Compound, Case, Method, Remark, Isotropic component of the aluminum-27 hyperfine interaction [MHz], ²⁷Al anisotropic hyperfine constant b (A∥ = a + 2b) [MHz]
AlN, "nearest-neighbor Sc_{Al}–V_{N} pair, charge 0, spin 1/2, about Cs symmetry, nucleus: Al with 4 N at 1.87 to 1.90 Å, 5.35 Å from the atom with the most spin, mean of 2 alike", r2SCAN on HSE06 geometries, the isotropic part lacks core polarization, 24.9, 1.71